Computed values

AgF₆K₂Pd (Fm3̄m, cubic) was studied in r2SCAN meta-GGA, where its magnetic Curie temperature equals 378 K, its magnetic transition temperature (MFA) equals 459 K, its paramagnetic Curie temperature θ_p equals 459 K and its magnon energy bandwidth equals 297 meV.
Within r2SCAN+U, Mn₃O₁₂P₃Sr (Imma, orthorhombic) is found to have an elastic modulus c44 of 39.1 GPa, an elastic modulus c55 of 53.2 GPa and an elastic modulus c66 of 46.9 GPa.
BaPb₆Rh₃ (Cmcm, orthorhombic) was studied in r2SCAN meta-GGA, where its (ρλ)_max (worst transport axis) equals 136 ×10⁻¹⁶ Ω m².
YScIn (P63/mmc) was studied in r2SCAN meta-GGA, where its bulk modulus B equals 63 GPa.
Within r2SCAN+rVV10, Bi₂CuS₄Tl (Cmcm, orthorhombic) is found to have a 3d-projected electron count per Cu site in the occupied bands of 9.7, an occupied Cu 3d band center relative to the valence band maximum of -1.75 eV, a 3p-projected electron count per S site in the occupied bands of 4.7 and an occupied S 3p band center relative to the valence band maximum of -3.10 eV.
Ag₂Pd (C2/m, monoclinic) was studied in r2SCAN meta-GGA, where its closest Ag–Ag contact distance equals 2.80 angstrom, its closest Pd–Pd contact distance equals 2.81 angstrom and its nearest-neighbour Pd–Ag distance equals 2.82 angstrom.
Within r2SCAN meta-GGA, CoInZn (Pmmm, orthorhombic) is found to have a plasma frequency of 1.93 eV, a Fermi velocity v_F (rms) of 2.95 ×10⁵ m/s, a resistivity–mean free path product (ρλ) of 44.9 ×10⁻¹⁶ Ω m², a smallest intraband plasma frequency of 1.68 eV, an ω_p,max of 2.21 eV and a product of resistivity and electron mean free path along the most favourable axis of 33.0 ×10⁻¹⁶ Ω m².
CMgScZr₂ (P4/mmm, tetragonal) was studied in r2SCAN meta-GGA, where its σ_abs/V for a small spherical nanoparticle in water at λ = 400–700 nm equals 15 μm²/μm³ and its σ_abs/V for a small spherical nanoparticle in water at λ = 700–1350 nm equals 5.6 μm²/μm³.
Within r2SCAN meta-GGA, CaNi2Ge (Pmmn) is found to have a formation energy per atom of -0.4 eV/atom.
Within r2SCAN+rVV10, Ta2PdTe5 (Cmcm) is found to have a σ_abs/V for a small spherical nanoparticle in water at λ = 400–700 nm of 13 μm²/μm³ and a σ_abs/V for a small spherical nanoparticle in water at λ = 700–1350 nm of 4.9 μm²/μm³.
Zn₂SiO₄ (zinc orthosilicate) (I4̄2d, tetragonal) was studied in HSE06 hybrid DFT, where its calculated bandgap equals 4.7 eV. Experimentally, Zn2SiO4 (willemite, R-3) has a band gap of 5.4 eV.
C₂HAgN₄O₂ (P2₁/c, monoclinic) was studied in r2SCAN + spin-orbit coupling, where its SOC-induced valence-band spin splitting equals 0.00 meV, its α (VB spin splitting) equals 0.00 eV Å, its conduction band spin-splitting energy equals 0.00 meV and its spin-splitting parameter α of the conduction band equals 0.00 eV Å.
Within r2SCAN meta-GGA, CoCrNb (Imma, orthorhombic) is found to have an ε_2^inter(3 eV) of 23 and an ε_2^inter(5 eV) of 11.
V5WRu2 (I4/mmm) was studied in r2SCAN meta-GGA, where its mean Bader atomic volume of vanadium equals 10.5 Å^3, its mean Bader atomic volume of tungsten equals 19.7 Å^3 and its mean Bader atomic volume of ruthenium equals 18.1 Å^3.
Within r2SCAN meta-GGA, Eu₂O₂Te (I4/mmm, tetragonal) is found to have an ε_2^inter(3 eV) of 0.55 and an ε_2^inter(5 eV) of 5.5.
Within r2SCAN meta-GGA, Al₉Ni₂ (P2₁/c, monoclinic) is found to have a mean Bader atomic volume of nickel of 29.7 Å^3 and a mean Bader atomic volume of aluminum of 11.6 Å^3.
Y3Sc3RuBi2 (P-62m) was studied in r2SCAN+rVV10, where its 4d-projected electron count per Y site in the occupied bands equals 2.1, its centroid of the occupied Y 4d PDOS (E_F = 0) equals -1.93 eV, its 3d-projected electron count per Sc site in the occupied bands equals 1.7, its centroid of the occupied Sc 3d PDOS (E_F = 0) equals -1.62 eV, its 4d-projected electron count per Ru site in the occupied bands equals 7.5 and its centroid of the occupied Ru 4d PDOS (E_F = 0) equals -2.35 eV.
AsNiO₄Tl (R3̄, rhombohedral) was studied in r2SCAN+U, where its 6s-projected electron count per Tl site in the occupied bands equals 1.9, its occupied Tl 6s band center relative to the valence band maximum equals -2.73 eV, its 6p-projected electron count per Tl site in the occupied bands equals 0.5, its occupied Tl 6p band center relative to the valence band maximum equals -2.49 eV, its 3d-projected electron count per Ni site in the occupied bands equals 8.2 and its occupied Ni 3d band center relative to the valence band maximum equals -2.30 eV.
F₆FrRbTe (P3, trigonal) was studied in r2SCAN meta-GGA, where its energy above the convex hull equals 3 meV atom⁻¹, its volumetric mass density equals 5.29 g cm⁻³ and its ΔE_f with SOC equals -2.620 eV/atom.
Rb3Ca2UO6 (C2/m) was studied in r2SCAN+U shifted to the HSE06 gap, where its long-wavelength refractive index equals 1.82, its optical dielectric constant equals 3.32, its refractive index n (λ = 589 nm) equals 1.85, its Δn (long-wavelength limit) equals 0.041, its Δn(589 nm) equals 0.044 and its Abbe number equals 39.
Within r2SCAN meta-GGA, CaRh₆Si₄ (P6̄m2, hexagonal) is found to have a 4d-projected electron count per Rh site in the occupied bands of 8.4, a centroid of the occupied Rh 4d PDOS (E_F = 0) of -2.91 eV, a 3p-projected electron count per Si site in the occupied bands of 2.7 and a centroid of the occupied Si 3p PDOS (E_F = 0) of -4.23 eV.
Within r2SCAN meta-GGA, AlAu₄BaIn₂ (R3̄m, rhombohedral) is found to have a σ_abs/V for a small spherical nanoparticle in water at λ = 400–700 nm of 13 μm²/μm³ and a σ_abs/V for a small spherical nanoparticle in water at λ = 700–1350 nm of 3.5 μm²/μm³.
Ca₂IrZn₆ (P3̄m1, trigonal) was studied in r2SCAN meta-GGA, where its Ca 3d projected DOS at the Fermi level (states/eV per Ca atom) equals 0.40, its Ir 5d projected DOS at the Fermi level (states/eV per Ir atom) equals 0.41 and its Zn 3d projected DOS at the Fermi level (states/eV per Zn atom) equals 0.008.
Rb₄SiTe₄ (P4₂/nmc, tetragonal) was studied in r2SCAN + spin-orbit coupling, where its SOC-induced valence-band spin splitting equals 0.00 meV, its α (VB spin splitting) equals 0.00 eV Å, its conduction band spin-splitting energy equals 0.00 meV and its spin-splitting parameter α of the conduction band equals 0.00 eV Å.
BaIn₄Te₇ (Pmn2₁, orthorhombic) was studied in r2SCAN+rVV10, where its m_e* (DOS) equals 0.78 m_e, its N_c at room temperature equals 1.7e+19 cm⁻³, its energy distance from the lowest conduction band to the next equals 0.17 eV, its hole effective mass equals 0.76 m_e, its effective hole mass for density of states calculations equals 1.6 m_e and its effective DOS N_v (T = 300 K) equals 5e+19 cm⁻³.
Pd₂Pt₉Zn (P4/mmm, tetragonal) was studied in r2SCAN meta-GGA, where its ε_2^inter(3 eV) equals 11 and its ε_2^inter(5 eV) equals 4.6.
Ag₄BaBr₆ (I4̄2m, tetragonal) was studied in r2SCAN+rVV10 shifted to the HSE06 gap, where its n(E ⊥ c) at 589 nm equals 2.01 and its refractive index n in the crystallographic c direction at λ = 589 nm equals 2.08.
Within r2SCAN meta-GGA, CNNi₆Zn₂ (P4/mmm, tetragonal) is found to have a real part of the relative permittivity at 633 nm of 1.5 and an Im(ε) at 633 nm of 14.
Ga₅InSr₅ (P6̄m2, hexagonal) was studied in r2SCAN meta-GGA, where its main component V_zz of the EFG tensor at In equals 2.68 ×10²¹ V/m², its In quadrupolar asymmetry parameter η_Q equals 0.00, its absolute value of the nuclear quadrupole coupling constant of indium equals 50.1 MHz and its max. NQR freq. (In) equals 8.35 MHz.
Within r2SCAN+rVV10, C9H15N5O3 (P-1) is found to have an elastic modulus c11 of 19.3 GPa, an elastic modulus c12 of 13.7 GPa, an elastic modulus c13 of 10.8 GPa, an elastic modulus c22 of 47.1 GPa, an elastic modulus c23 of 11.5 GPa and an elastic modulus c33 of 36.9 GPa.
Within r2SCAN+U, F₅Mn₆O₇ (P1, triclinic) is found to have an energy above the convex hull of 44 meV atom⁻¹ and a volumetric mass density of 4.56 g cm⁻³.
Ca₂N₄NbZr (P2/m, monoclinic) was studied in r2SCAN meta-GGA, where its absolute value of the nuclear quadrupole coupling constant of niobium equals 20.2 MHz and its max. NQR freq. (Nb) equals 3.18 MHz.